compound	symmetry	theory	remark	result	observed
CsBa<sub>8</sub>O<sub>8</sub>	Cmmm, No. 65	r2SCAN+rVV10	-	density ρ 5.09 g cm⁻³; E<sub>hull</sub> (compound itself excluded from the hull) 85 meV/atom; atomization energy per atom 5.01 eV/atom; density of states at the Fermi level 0.08 per eV per atom	-
Zr<sub>3</sub>Re<sub>2</sub>Si<sub>3</sub>C	P6<sub>3</sub>/mcm, No. 193	DFT (r2SCAN)	-	total magnetic moment per atom 0.00 μB/atom	-
Sr<sub>4</sub>SiP<sub>4</sub>	P-43n, No. 218	r2SCAN+rVV10	-	total magnetic moment per atom 0.00 μB/atom	-
In2O3	Pbcn	hybrid DFT (HSE06)	-	calculated electronic band gap 2.53 eV	In2O3 (cubic bixbyite, Ia-3): optical gap 3.75 eV
AgHf<sub>8</sub>C<sub>4</sub>S<sub>8</sub>	P-3m1, No. 164	DFT (r2SCAN)	-	volume 18.5 Å^3/atom	-
Na<sub>2</sub>Pb<sub>2</sub>TeSe<sub>2</sub>	R-3m, No. 166	HSE06 with spin-orbit coupling	-	minimum direct gap minus fundamental gap from HSE06 with spin-orbit coupling 0.00 eV; HSE06 band gap reduction due to spin-orbit coupling 0.65 eV	-
In<sub>4</sub>SnSe<sub>2</sub>S<sub>6</sub>	R3m, No. 160	r2SCAN+rVV10	-	density ρ 4.89 g cm⁻³; E<sub>hull</sub> (compound itself excluded from the hull) 32 meV/atom; atomization energy per atom 3.58 eV/atom	-
LiSrYMg<sub>3</sub>N<sub>4</sub>	C2/m, No. 12	hybrid DFT (HSE06)	-	calculated electronic band gap 2.78 eV	-
YTiSbO<sub>6</sub>	P312, No. 149	r2SCAN+rVV10	-	total magnetic moment per atom 0.00 μB/atom	-
LaCeO<sub>2</sub>	C2/m, No. 12	DFT (r2SCAN)	the magnetic order is undecided	largest site-resolved magnetic moment 1.00 μ_B; spontaneous magnetization 0.32 T; modulus of the electron spin polarization P(E<sub>F</sub>) 39 %	-
(10-12) HoScB<sub>4</sub> surface	P6/mmm, No. 191	DFT (r2SCAN)	-	work function Φ 3.49 eV	-
Ag<sub>15</sub>Pd<sub>2</sub>Ir<sub>15</sub>S<sub>32</sub>	Pm, No. 6	r2SCANh	-	total magnetic moment per atom 0.00 μB/atom	-